Computed values

AlPGeS (space group P3m1) by rVV10 => min. optical phonon freq. at Γ (imag. as negative) 82.92 cm-1
CaMgAg4 (space group F-43m) by MACE-MPA-0 (machine-learned potential) => E_form -0.2 eV atom⁻¹
Zn2SiS4 (space group Fd-3m) by DFT-r2SCAN (remark: doubtful) => one-third of the trace of the high-frequency dielectric tensor 7.231, static refractive index n(0) averaged over directions 2.689
RbCs5P2 (space group P3m1) by DFT-PBEsol => second-order elastic constant C33 30.62 GPa, second-order elastic constant C44 3.46 GPa, Poisson's ratio from the Hill-averaged bulk and shear moduli 0.396
BeZn3Te4 (space group P-43m) by DFT-PBEsol => E_form -0.4 eV atom⁻¹
HgBi2F8 (space group C2/m) by DFT-HSE06 => min. optical phonon freq. at Γ (imag. as negative) 55.46 cm-1
GaAl2As3 (space group I-4m2) by DD-PBE0 => computed VBM–CBM gap 1.8 eV
Al3P2As (space group I-4m2), +0.5% isotropic strain within the (001) plane by DFT-r2SCAN => min. optical phonon freq. at Γ (imag. as negative) 118.0 cm-1, directionally averaged lattice thermal conductivity κ_L at 300 K 54.75 W/(m·K), κ_lat ⊥ c at 300 K 62.87 W/(m·K), κ_l,avg (300 K, no isotope scattering) 54.75 W/(m·K)
Na2CuAsTe4 (space group I-42m) by DFT-r2SCAN => average volume per atom 34 Å³ per atom
Mg4IrCu (space group I422) by DFT-PBEsol => average volume per atom 18 Å³ per atom
InGa2B2P5 (space group R3m) by DFT-PBEsol => min. optical phonon freq. at Γ (imag. as negative) 50.16 cm-1
ZrPtS3Se (space group Cm) by r2SCAN+rVV10 => average volume per atom 22 Å³ per atom
V2MoO8 (space group Cmm2), -2.25% uniaxial strain along [010], other dimensions held by DFT-PBEsol => min. optical phonon freq. at Γ (imag. as negative) -164.8 cm-1
YAu (space group Cmcm) by DFT-PBEsol => ρ 10.30 g/cm^3, mean nearest-neighbor separation 2.973 Å, unit cell dimension a 3.690 Å, unit-cell parameter b 10.85 Å, unit cell dimension c 4.606 Å, mean distance between the gold site and the 2 closest atoms 2.970 Å
OsIn3 (space group P4_2/mnm) by PET-OMat-S (machine-learned potential) (remark: without LO-TO splitting) => top zone-centre optical mode 222 cm-1
LaZrSbO6 (space group P312) by DFT (LDA) (remark: doubtful) => hole eff. mass (directional harmonic avg.) 1.967 m0